Simulation summary

compound; symmetry; system; method; result
tetragonal CaPbZr₂O₆; P4/mmm, No. 123; -; DFT-PBEsol; calculated lowest direct band-gap energy E_dir 2.795 eV
tetragonal Pb₂ZrTaO₆; P4/mmm, No. 123; (001)-plane biaxial strain: -1.5%; WC; atomic volume 13.5 Å³/atom